First-principles data

Q: What does TM give for BiLa3O3 (space group C2/m, No. 12)?
A: The theoretical band gap is 0.5 eV.

Task: estimate the MACE-MPA-0 (machine-learned potential) result for AlLiRb2H6 (space group Fm-3m, No. 225).
Answer: volume 13 Å³/atom

Task: estimate the r2SCAN result for BiIn2LaSe4 (space group P2/m, No. 10).
Answer: shear modulus (Hill average) 18.62 GPa, Young's modulus (Hill average) 47.82 GPa, Poisson's ratio (Hill average) 0.284, longitudinal speed of sound in a polycrystal 3.192 km/s, transverse speed of sound in a polycrystal 1.752 km/s and elastic Debye temperature 186.0 K

Task: estimate the MS1 result for the RhHfAs(10-10) surface (space group P-62m, No. 189) (slab thickness = 22.9 Å).
Answer: work function 3.7 eV

Q: What does HSE06 give for Ag8SbP2 (space group C2/m, No. 12)?
A: The theoretical band gap is 0.0 eV.

Q: What does HSE06 give for the GaNi2Sc3(101) surface (space group P4/mmm, No. 123) (slab thickness = 12.0 Å)?
A: The density of states within about 0.2 eV of the Fermi level is 0.398 states/eV per atom.

Task: estimate the r2SCAN+D3(BJ)-ATM result for yttrium replacing tantalum in rhombohedral double perovskite TaBiBa2O6 (1/4 substitution) (remark: doubtful).
Answer: net spin moment of the cell 2 μB

Task: estimate the HSE06 result for the (010) surface of InAl4As3Sb2 (space group Imm2) (4.2 Å film).
Answer: electron affinity 3.4 eV